Simulation summary

formula & system & functional & minimum Ge-Pd distance between adsorbate Ge and surface Pd [Å] \\
\hline
GeH₄ on the bare palladium (111) surface & coverage 0.95 per nm², reacted: split into GeH (on Pd) and 3 × H (on Pd), 3 Ge-H bonds opened & vdW-DF2 & 2.42 \\